Calculated properties

| Formula | Space group | Case | Functional | Remark | ¹⁷⁷Hf principal hyperfine coupling constant (smallest in magnitude) [MHz] | ¹⁷⁷Hf principal hyperfine coupling constant (middle by magnitude) [MHz] | ¹⁷⁷Hf HFC principal value A<sub>ii</sub> (greatest in magnitude) [MHz] |
|---|---|---|---|---|---|---|---|
| monoclinic HfO2 | P21/c | Se on O's site, charge -1, spin 1/2, on the O site with 3 Hf at a mean 2.08 Å, about C1 symmetry, nucleus: Hf with 7 O at 2.05 to 2.27 Å, 5.53 Å from the atom with the most spin | hybrid DFT (HSE06) | hardly checked against measurements for such a metal; the orbital term is left out, and may be large; the isotropic part lacks core polarization | 10.2 | 10.9 | 11.2 |
| HfZrO<sub>4</sub> | Pc | C<sub>O</sub>-C<sub>O</sub>, polar orthorhombic phase, Hf and Zr in alternate (001) planes, charge -1, spin 1/2, on the O site with 2 Hf and 2 Zr at a mean 2.19 Å and the O site with 2 Hf and 2 Zr at a mean 2.19 Å, about C1 symmetry, nucleus: Hf with 6 O at 2.04 to 2.42 Å and 1 C at 2.56 Å, 2.56 Å from the atom with the most spin | hybrid DFT (HSE06) | hardly checked against measurements for such a metal; this charge is never the stable one; the orbital term is left out, and may be large; the isotropic part lacks core polarization | 41.1 | 43.1 | 60.2 |